Calculated properties

At the optB88-vdW//rev-vdW-DF2 level, Co(tmeda)Cl adsorbed on Co/Si-terminated CoSi(100) (tmeda: tetramethylethylenediamine) (remark: the same calculation in rev-vdW-DF2 missed its lab check) shows an E_form (ref. Co(s), CH4(g), NH3(g), HCl(g), H2(g)) of 2.63 eV. According to HSE06 on r²SCAN geometries, an O atom (bonded to 1 In and 2 Ga; to 1 In, 2 Ga and 1 Zn without the defect; 2.24 Å from the defect) at an O vacancy holding one H (charge -1; as H on metal; the missing O was bonded to 2 In, 1 Ga and 1 Zn; nearest metals In at 2.0 Å, Zn at 2.0 Å, Ga at 2.5 Å, In at 2.6 Å and Zn at 3.1 Å) in amorphous In-Ga-Zn oxide (In:Ga:Zn = 1:3:6) (remark: such values missed their lab check; a learned potential made the glass; the structure isn't a minimum in HSE06; metals trap two of the electrons, and in HSE06 such forms are almost never as stable as charge +1; includes a lasting rearrangement of the glass) has a C_Q(¹⁷O) of 4.73 MHz. At the r²SCAN level, an O atom (bonded to 3 In and 2 Zn; to 3 In and 1 Zn without the defect; 2.72 Å from the defect) at interstitial H (charge -1; as H on metal; nearest metals In at 1.8 Å, Ga at 2.4 Å, Zn at 2.6 Å, Zn at 2.7 Å and Ga at 3.3 Å) in amorphous In-Ga-Zn oxide (In:Ga:Zn = 1:1:4) (remark: such values missed their lab check; a learned potential made the glass; usually not the lowest form at this charge) shows a C_Q(¹⁷O) of 1.75 MHz and a quadrupolar asymmetry parameter ηQ of 0.42. At the HSE06 on r²SCAN geometries level, an O atom (bonded to 1 In and 2 Ga; 2.29 Å from the defect) at an O vacancy holding one H (charge -1; as H on metal; the missing O was bonded to 2 In, 1 Ga and 1 Zn; nearest metals Zn at 1.9 Å, Ga at 2.0 Å, In at 2.1 Å, In at 2.4 Å and Ga at 3.4 Å) in amorphous 3:1:2 indium-gallium-zinc oxide (remark: such values missed their lab check; a learned potential made the glass; it may ionize in a larger cell; metals trap two of the electrons, and in HSE06 such forms are almost never as stable as charge +1) shows a C_Q(¹⁷O) of -4.76 MHz. At the ωB97M-V//ωB97X-D3(BJ) level, the gas-phase dissociative electron attachment e⁻ + GaMe(NH2)2 → GaMe(NH2) + NH2⁻ (remark: not checked against measurements) shows a 0 K thermochemical threshold energy of 3.21 eV. According to r²SCAN, Hf0.5Zr0.5O2:La,F (P21/c monoclinic) with 3.12% cation-site La and 1.56% anion-site F (no applied stress, one SQS realization with cell contents Zr16Hf15LaO63F) (remark: not checked against measurements) has a shortest pseudocubic lattice parameter of 5.159 Å, an intermediate axis length of the pseudocubic unit cell of 5.220 Å and a longest cell edge in the pseudocubic setting of 5.330 Å. At the HSE06 on r²SCAN geometries level, an O atom (bonded to 4 In; 2.39 Å from the defect) at an O vacancy holding one H (charge +1; as H on metal; the missing O was bonded to 4 In; nearest metals In at 2.2 Å, In at 2.3 Å, In at 2.5 Å, In at 2.7 Å and Zn at 2.9 Å) in amorphous indium zinc oxide with an atomic In:Zn ratio of 5:1 (remark: such values missed their lab check; a learned potential made the glass) shows a C_Q(¹⁷O) of 2.52 MHz. At the transition-state theory on RPBE//r²SCAN+rVV10 level, the reaction O-H* + HfCl4 → O-HfCl3* + HCl (first ligand exchange) on hydroxylated h-La2O3(0001) with 10.0 OH/nm² (slab model with a 1.20 nm² lateral cell) (remark: r2SCAN+rVV10 missed its lab check on barriers; a higher saddle may lie on the way; a lower path may exist; other bonds change too; the saddle may be that of another motion) shows a log10(k/s⁻¹) from the adsorbed state at 100 °C of -2.9, a log10(k/s⁻¹) from the adsorbed state at 200 °C of 0.4, a log10(k/s⁻¹) from the adsorbed state at 300 °C of 2.6 and a log10(k/s⁻¹) from the adsorbed state at 400 °C of 4.1.